{"formula": "CF₂ adsorption complex on fully NH-terminated TiN(111), the NH sitting in the following N layer positions", "case": "coverage 1.08 per nm², intact", "xc": "r²SCAN+rVV10", "remark": "an idealized termination; at best metastable, as a reacted form is lower in r2SCAN+rVV10", "shortest bond length between an C atom of the adsorbate and an Ti atom of the surface [Å]": 2.11, "shortest bond length between an C atom of the adsorbate and an N atom of the surface [Å]": 1.38, "maximum adsorption-induced C–F bond length change [Å]": 0.095}